Crystal; Symmetry; System; Theory; Result
Al3BAs3Sb; P3m1; -; HSE06; computed band gap 0.00 eV
AgInAt4; I-4; +1.6% biaxial strain in the (001) plane; r2SCAN+D4; "average high-frequency dielectric constant 4.873; n_avg (long-wavelength limit, mean over directions) 2.207"